Computed values

With PBE, we obtain for G-phase Fe16Ta6Si7 [Fm-3m] a largest spin moment on one atom of 0.000 μB.